{"formula": "CuPtPS2", "sg": "Cmc21", "xc": "r²SCAN", "E_above_hull [meV/atom]": 0.0, "cohesive energy [eV per atom]": 4.32, "density [g/cm³]": 7.08, "formation enthalpy with spin-orbit coupling [eV per atom]": -0.546}
{"formula": "Hf2BaO5", "sg": "C2/m", "xc": "r²SCAN", "E_above_hull [meV/atom]": 93, "cohesive energy [eV per atom]": 7.24, "density [g/cm³]": 7.99, "formation enthalpy with spin-orbit coupling [eV per atom]": -3.614}